DFT results

formula	system	functional	remark	log10 of the rate constant of crossing the barrier in s⁻¹ (from the adsorbed state, 100 °C)	log10 of the rate constant of crossing the barrier in s⁻¹ (from the adsorbed state, 200 °C)	log10 of the rate constant of crossing the barrier in s⁻¹ (from the adsorbed state, 300 °C)	log10 of the rate constant of crossing the barrier in s⁻¹ (from the adsorbed state, 400 °C)
OH-terminated α-cristobalite SiO<sub>2</sub>(101) with 4.9 OH nm⁻² as single silanols	reaction O-GaMe2* + MeNH2 → O-GaMe(NHMe)* + CH4 (co-reactant's ligand exchange; following O-H* + GaMe3 → O-GaMe2* + CH4; the grafted Ga is bonded to one O and one OH of the surface), calculated in a cell of 1.63 square nanometers	transition-state theory on RPBE//r2SCAN+rVV10	r2SCAN+rVV10 missed its lab check on barriers	-4.0	-0.6	1.6	3.1